low-density a-InGaZnO4 (ρ = 4.75 g/cm³), metal atom (of those within 4 Å) whose 1s level changes most at interstitial H (charge +1) / r2SCAN ΔSCF (remark: not checked against measurements; a learned potential made the glass; some sites aren't minima in HSE06; some sites include a lasting rearrangement of the glass) / scatter (1σ) of the core-level Zn 2p binding-energy shift (over 11 sites where that is Zn): 0.32 eV
amorphous InGaZnO_x (In/Ga/Zn molar ratio 5/1/6), nearest metal to an H on metal at an O vacancy holding one H (charge -1; with two electrons trapped on metals) / HSE06 ΔSCF on r2SCAN geometries (remark: not checked against measurements; a learned potential made the glass; most sites may ionize in a larger cell; some sites include a lasting rearrangement of the glass; most sites are probably less stable than at charge +1) / scatter (1σ) of the core-level Zn 2p binding-energy shift (over 4 sites where that is Zn): 0.17 eV